Simulation summary

formula & case & functional & remark & ¹⁷O QCC (C_Q) [MHz] \\
\hline
amorphous InGaZnO$_4$ generated with a cooling rate of 270 K/ps & O atom (bonded to 1 In and 3 Zn at 1.94 to 2.22 Å), quenched sample no. 5, free of defects & HSE06 on r2SCAN geometries & such values missed their lab check; a learned potential made the glass; the sign means little, as η is near 1 & -1.66 \\